Simulation summary

rev-vdW-DF2 gives the reaction CH3C(C)C(C)CH3* → 2 CH3CC* on Ru/Si-terminated CsCl-type RuSi(110) precovered with 14.4 Si per nm² (0.97 nm² cell) (remark: not checked against measurements; the surface itself rearranges; the layer rearranges into a higher form than its reference, and a lower one may exist) a surface reaction energy ΔE, each adsorbate in its own cell of 1.25 eV. RPBE predicts that a single Au adatom on W(110), with half a layer of O in threefold hollows (2×1) (unreacted with the surface) (remark: the same calculation in r2SCAN+rVV10 missed its lab check) has an energy required to remove the adatom from the surface to vacuum as a free atom of 2.38 eV. r2SCAN+rVV10 gives a loss peak (mostly the O-H stretch of weakly hydrogen-bonded OH bonded to Si; the lower in wavenumber of 2 such) in the infrared difference spectrum (after less before, reacting groups only, field normal to the surface, 20 cm-1 line width) of the step O-H* + Mo(NMe2)4 → O-Mo(NMe2)3* + HNMe2 on low-cristobalite SiO$_2$(101) (single-silanol coverage: 4.9 nm⁻²) (1.6 nm² supercell) (remark: not checked against measurements; the product may have lower forms) an IR intensity loss per cell (equivalent single line of the same peak height) of 36 km/mol. RPBE//rev-vdW-DF2 gives the TaSi$_2$(10$\bar{1}$2) surface reaction SiH$_2$I$_2$* → SiHI$_2$* + H* (Si-terminated slab, 11.8 at./nm² of preadsorbed Si) (1.53 nm² surface supercell) an E$_{TS}$ − E(separately adsorbed products) of 1.67 eV and a transition-state level on the energy profile, with the gas-phase reactant as zero of 0.68 eV. PBEsol ΔSCF on HSE06 geometries gives a Ga atom (bonded to 1 O at 1.87 Å and 3 N at 1.92 to 2.07 Å; 2.8 Å from the defect's centre; 1.6 Å into the GaN from the interface) at an N vacancy with added 2 H (charge 0; spin moment 1 μB; 0.3 Å into the amorphous SiO2 from the interface) in a stack of GaN(1$\bar{1}$00) with an overlayer of SiO$_2$ (remark: atoms' shifts narrowly missed their lab check; one small model of the interface; atoms move off their sites; a lower structure may be missing) an initial-state contribution to the Ga 2p core-level shift relative to the same atom without the defect of -0.25 eV and a final-state contribution to the Ga 2p core-level shift relative to the same atom without the defect of 0.08 eV. PBEsol on HSE06 geometries gives Au on Si's site next to interstitial Li in diamond cubic Si (space group Fd-3m) (charge 0, spin 1, about C3v symmetry, nucleus: Si with 4 Si at 2.36 Å, 5.95 Å from the atom with the most spin, mean of 6 alike) (remark: the ground state is unsure) a spin density integrated over the atom's Voronoi cell of 0.032 electrons. hybrid DFT (HSE06) gives interstitial Zn in diamond-cubic Ge (space group Fd-3m) (at the measured lattice, charge +1, spin 1/2, about Td symmetry, nucleus: Zn with 10 Ge at 2.56 to 2.88 Å, part of the defect and with the most spin) (remark: probably depends on the cell's size) a ⁶⁷Zn quadrupolar coupling constant C$_Q$ of 0.00 MHz, a spin density integrated over the atom's Voronoi cell of 0.245 electrons, a s-orbital spin population in the atom's PAW sphere of 0.186 electrons, a site-projected net spin of p character (PAW sphere) of 0.009 electrons and a N$_d$↑ − N$_d$↓ in the atom's PAW sphere of -0.004 electrons. r2SCAN on HSE06 geometries gives an Al-for-Si substitution neighboring a Mg-for-Si substitution in 4H-CSi (4H polytype, charge 0, spin 3/2, on the hexagonal site of Si and the quasi-cubic site of Si, about Cs symmetry, nucleus: Si with 4 C at 1.85 to 1.89 Å, 3.84 Å from the atom with the most spin, mean of 4 alike) a spin density integrated over the atom's Voronoi cell of 0.004 electrons. rev-vdW-DF2 gives the band of the C-C stretch of CH bonded to two C and Ru (mixed with the bend of CH bonded to two C and Ru; 3 modes per cell) at the reacting site after the step O-H* + Ru(EtCp)(dmpd) → O-Ru(EtCp)* + Hdmpd (dmpd = 2,4-dimethylpentadienyl) on HfO$_2$($\bar{1}$11) (monoclinic, hydroxylated, terminal OH 2.3/nm², bridging OH 2.3/nm²) (1.3 nm² supercell) (remark: not checked against measurements; the product may have lower forms) a per-cell infrared absorption intensity for light polarized normal to the surface of 1.1 km/mol. rev-vdW-DF2 predicts that Al(iPr-amd)(CH3) adsorbed on Al/Cu-terminated η2-CuAl(001) (axes b < c < a) (iPr-amd: N,N'-diisopropylacetamidinate) has a shortest Al–Cu bond length between adsorbate and surface of 2.38 angstrom, a shortest Al(adsorbate)–Al(surface) bond length of 2.90 angstrom, a shortest C–Al bond length between adsorbate and surface of 2.11 angstrom, a shortest N–Al bond length between adsorbate and surface of 2.02 angstrom, a longest Al-C bond length in the adsorbate of 2.52 angstrom and a d(C–C) in the adsorbate of 1.53 angstrom. PBEsol on r2SCAN geometries predicts that a Zr-for-Al substitution in Al$_2$Pt (space group Fm$\bar{3}$m) (element-rich limits at μ$_i$ = μ$_i$(pure element) or where a vacancy formation energy reaches zero, other compounds neglected) (remark: not checked against measurements) has a solution energy of Zr under Pt-rich conditions, relative to bulk Zr of -0.80 eV and a solution energy of Zr under Al-rich conditions, relative to bulk Zr of 0.50 eV. r2SCAN on HSE06 geometries predicts that a Sn-for-Hf substitution in zircon-type HfO$_4$Si (charge -1, spin 1/2, about D2d symmetry, nucleus: Si with 4 O at 1.61 to 1.63 Å, 3.65 Å from the atom with the most spin, mean of 4 alike) (remark: this charge is never the stable one; the isotropic part lacks core polarization) has an isotropic hyperfine constant a(²⁹Si) of -16.9 MHz and an axial spin-dipolar term b of the ²⁹Si A-tensor (A∥ = a$_{iso}$ + 2b) of -1.40 MHz. HISS predicts that H_i defect in amorphous In-Zn oxide, cation ratio In:Zn = 2:1 (N = 168 atoms, sample 5, E$_F$ − E$_{CBM}$ = 0, with respect to ½H$_2$) (remark: a learned potential made the glass; not checked against measurements) has an E$_{form}$ at the most stable site (q = -1, hydride only for q = -1) of 0.20 eV. RPBE gives a single tin adatom at a close-packed step of Ir(100) (remark: the same calculation in r2SCAN+rVV10 missed its lab check on barriers) a diffusion barrier for hops on the terrace above the step of 0.638 eV, a hopping activation energy along the base of the step of 0.483 eV, an E$_{hop}$ for descent over the step (from the upper edge) of 0.899 eV and a saddle-point energy for hopping down the step relative to the terrace-diffusion saddle point of 0.279 eV. rev-vdW-DF2//r2SCAN+rVV10 gives ZnEt2 adsorbed on clean GaSb(110) (coverage 0.63 per nm², reacted: split into ZnC2H5 (on Sb) and C2H5 (on Ga), 1 Zn-C bond opened) (remark: the same calculation in r2SCAN+rVV10 missed its lab check; other products may be lower) an E$_{ads}$ for reactive adsorption from the gas phase (negative if exothermic) of -1.14 eV. ωB97M-V//PBE0-D3(BJ) gives the gas-phase reaction GeH2(NCMe) → GeH2 + MeCN (NCMe: acetonitrile) (remark: not checked against measurements) a ΔG (500 K, 1 bar) of 0.0 kJ/mol and a ΔG (700 K, 1 bar) of -26 kJ/mol. ωB97M-V//ωB97X-D3(BJ) gives the gas-phase dissociative electron attachment e⁻ + P(NEt2)2(OH) → P(NEt2)2⁻ + OH (remark: not checked against measurements) a 0 K thermochemical limit for the reaction of 3.57 eV. RPBE+D4 gives Ag diffusion in the Cu bulk (remark: the same calculation in r2SCAN missed its lab check) a sum of migration energy and any defect formation energy of 2.35 eV. one-shot HSE06 on r2SCAN+rVV10 orbitals and geometries predicts that a free-standing (0001) film of 4 cation layers cut from hexagonal (P-3m1) La2O3 (indexed on a 3.9 × 3.9 × 6.1 Å cell, 2×2 cell, with 1 × (O replaced by 2 Cl) on each face per 53 Å² cell) (remark: not checked against measurements; the film left that phase as it relaxed, and what it became depends on the search; the k-mesh can miss a band edge) has an ionisation energy (mean of both faces) of 7.42 eV, an electron affinity χ (two-surface average) of 2.48 eV and a calculated energy gap (counting any surface states) of 4.94 eV. LAK on r2SCAN geometries gives a Ga atom (bonded to 4 O; 2.70 Å from the defect) at interstitial H (charge -1; as a hydroxyl; nearest metals Ga at 2.5 Å, Ga at 2.5 Å, Ga at 2.7 Å, Ga at 3.2 Å and Ga at 3.2 Å) in non-crystalline Ga$_2$O$_3$ (remark: such values missed their lab check; a learned potential made the glass; metals trap two of the electrons) a ⁷¹Ga quadrupolar coupling constant C_Q of 19.0 MHz. HSE06-D3(BJ)//r2SCAN+rVV10 with a ωB97M-V cluster correction predicts that the reaction CH3(g) + H* → CH4(g) (abstraction by a radical) at a surface Ge atom next to Ge on Si(001)-(2×1):H (2.36 nm² surface cell) (remark: r2SCAN+rVV10 missed its lab check on barriers) has an E$_a$ (from the adsorbed state) of 0.10 eV, a TS energy relative to isolated reactants of -0.05 eV, a reverse barrier height measured from the adsorbed product state of 1.66 eV and a maximum rise in energy from any state to a later one on the full reaction and desorption profile of 0.13 eV. DFT (r2SCAN) predicts that O on P's site next to O on P's site in zinc-blende GaP (space group F-43m) (charge -2, C1 symmetry, local vibrational mode: the highest of 5, mainly a stretch of Ga-O) (remark: the cell may be too small) has a mode frequency (harmonic) of 608 cm-1, a harmonic vibrational frequency (64-site supercell, single k-point) of 614 cm-1 and a harmonic vibrational wavenumber after ¹⁶O → ¹⁸O substitution of both defect O atoms of 577 cm-1. DFT (r2SCAN) predicts that an interstitial He atom in CoSi (space group P2$_1$3) (other low-energy He position, 1 Co + 3 Si coordination, distance to nearest ideal Co site 1.51 Å) (remark: not checked against measurements) has a ΔE without ZPE vs. the lowest-energy r2SCAN site (He next to 2 Co and 1 Si) of 0.17 eV. HSE06 on r2SCAN geometries gives a Ga atom (bonded to 4 O; 3.25 Å from the defect) at an O vacancy holding one H (charge -1; as H on metal; the missing O was bonded to 2 In, 1 Ga and 1 Zn; nearest metals Ga at 1.8 Å, In at 2.1 Å, In at 2.2 Å, Zn at 2.2 Å and In at 3.5 Å) in amorphous multicomponent oxide with In, Ga and Zn cations in a mole ratio of 5:1:3 (remark: such values missed their lab check; a learned potential made the glass; it may ionize in a larger cell; metals trap two of the electrons, and in HSE06 such forms are almost never as stable as charge +1) a ⁷¹Ga quadrupolar coupling constant C_Q of 13.9 MHz. ωB97X-D3(BJ) gives the gas-phase formation of Sc(CH$_3$O)$_3$ and HCl from Sc(CH$_3$O)$_2$Cl and CH$_3$OH by protonolysis a Sc–Cl interatomic distance for the bond that reacts in the first reactant of 2.33 angstrom, a Mayer bond order of the first reactant's reacting scandium–chlorine bond of 0.94, a Hirshfeld atomic charge on scandium in reactant 1 of 0.79 e, a d(H–O) of the reacting bond in the second reactant of 0.96 angstrom and a Mayer bond order of the reacting H-O bond in the second reactant of 0.98. LAK on r2SCAN geometries predicts that an O atom (bonded to 3 In; to 3 In and 1 Zn without the defect; 3.51 Å from the defect) at an O vacancy holding one H (charge +1; as H on metal; the missing O was bonded to 2 Ga and 1 Zn; nearest metals Ga at 1.7 Å, Zn at 2.2 Å, Ga at 2.9 Å, Ga at 3.0 Å and Zn at 3.3 Å) in amorphous multicomponent oxide with In, Ga and Zn cations in a mole ratio of 1:2:1 (remark: such values missed their lab check; a learned potential made the glass; includes a lasting rearrangement of the glass) has a ¹⁷O QCC (C_Q) of 3.68 MHz. DFT (r2SCAN) gives a Ga atom (bonded to 4 O; to 5 O without the defect; 2.36 Å from the defect) at an O vacancy (charge 0; the missing O was bonded to 2 In and 2 Ga; nearest metals In at 1.9 Å, Ga at 1.9 Å, Ga at 2.4 Å, In at 2.4 Å and In at 3.6 Å) in amorphous In-Ga-Zn oxide (In:Ga:Zn = 2:3:1) (remark: such values missed their lab check; a learned potential made the glass) a ⁷¹Ga quadrupolar coupling constant C_Q of 13.9 MHz and an EFG tensor asymmetry of 0.83. DD-r2SCAN predicts that a Si-for-Ga substitution neighboring a Ga vacancy in GaInO$_4$Zn (space group P2/m) (cation-ordered structure, total magnetic moment 1 μB for q = -1 and 0 μB for q = -2, metastable configuration at q = -1) (remark: one charge is never the lowest (negative U); such values missed their lab check) has a photon energy of vertical emission on electron capture at charge -1, if radiative of 0.74 eV, a vertical excitation energy from the defect level to the CBM, initial charge state -2 of 3.08 eV, a vertical emission energy for radiative hole capture at charge state -2 of 1.00 eV and a Franck-Condon photoionization energy for hole release from charge -1 of 3.34 eV. B3LYP-D4/C-PCM with 12 explicit outer waters predicts that aqueous [VCl5(H2O)]⁻ (octahedral, doublet) has an average first-shell V–Cl distance of 2.317 angstrom, an average vanadium–water bond length of 2.065 angstrom, a n$_{HB}$ donated to outer-shell waters of 2 and a n$_{HB}$ accepted from outer-shell waters of 4. RPBE on r2SCAN geometries predicts that Sb migration by the vacancy mechanism in RuAl (space group Pm-3m) (on Al's site, paired with a vacancy of Al, rich limits set by the pure elements or spontaneous vacancies, ignoring other compounds) (remark: the same calculation in r2SCAN missed its lab check; a structure wasn't relaxed in its final electronic state; the vacancy wasn't relaxed in its final electronic state; diffusion in real samples may be far faster) has an activation energy of diffusion with equilibrium vacancies, Ru-rich of 5.05 eV and an activation energy of diffusion with equilibrium vacancies, Al-rich of 6.32 eV. DFT-PBEsol predicts that the band of the antisymmetric N-H stretch of weakly hydrogen-bonded NH2 bonded to Hf and Si (one mode per cell) at the reacting site before the step N-HfCl2(NH2)* + NH3 → N-HfCl(NH2)2* + HCl (earlier: HfCl4 binds at N-H and loses Cl as HCl, then NH3 replaces the grafted group's Cl with NH2, releasing HCl) on β-Si$_3$N$_4$(0001) with 6.0 NH$_2$/nm² and 6.0 NH/nm² (1.5 nm² supercell) (remark: not checked against measurements) has a per-cell infrared absorption intensity for light polarized normal to the surface of 11 km/mol. G0W0@ωB97X-D3(BJ)//ωB97X-D3(BJ) gives gaseous IrCp(vtms)(CO) (name: carbonyl(cyclopentadienyl)(vinyltrimethylsilane)iridium) (remark: not checked against measurements) an electron binding energy of occupied level 19, numbered downward from the highest with degenerate levels taken together of 15.1 eV, an electron binding energy of occupied level 20, numbered downward from the highest with degenerate levels taken together of 15.7 eV, an electron binding energy of occupied level 21, numbered downward from the highest with degenerate levels taken together of 15.9 eV, an electron binding energy of occupied level 22, numbered downward from the highest with degenerate levels taken together of 18.0 eV, an electron binding energy of occupied level 23, numbered downward from the highest with degenerate levels taken together of 18.4 eV and an electron binding energy of occupied level 24, numbered downward from the highest with degenerate levels taken together of 18.4 eV.